Computed values

r2SCAN+U predicts that Gd₃Fe₄AmO₁₂ (Pm) has an electron effective mass m* of 14.00 m_e.
r2SCAN+rVV10 gives Ba2H2O (Ibam) an electron effective mass m* of 0.64 m_e.
r2SCAN+rVV10 predicts that cubic cesium tin chloride (Pm-3m) has an electron effective mass m* of 0.33 m_e.
r2SCAN+rVV10 predicts that C₁₂H₁₀Cl₂N₂S₂ (Cc) has an electron effective mass m* of 13.00 m_e.
r2SCAN+U+rVV10 gives InCrSnF₆ (P3m1) an electron effective mass m* of 1.70 m_e.
r2SCAN+rVV10 predicts that PbC₂O₄·2H₂O (Pnma) has an electron effective mass m* of 9.70 m_e.
r2SCAN+rVV10 predicts that MgSnAsP (Cc) has an electron effective mass m* of 0.14 m_e.
r²SCAN gives Ba6HfO8 (Fm-3m) an electron effective mass m* of 0.64 m_e.
r²SCAN gives Tl₂Cu₂PuS₄ (C2/m) an electron effective mass m* of 5.30 m_e.
r²SCAN predicts that K₃CeSc₂S₆ (C2/m) has an electron effective mass m* of 0.96 m_e.
r²SCAN gives AlTaO₄ (aluminum tantalate) (I4₁md) an electron effective mass m* of 1.40 m_e.
r2SCAN+rVV10 predicts that CaLaAuTe3 (Cmcm) has an electron effective mass m* of 0.60 m_e.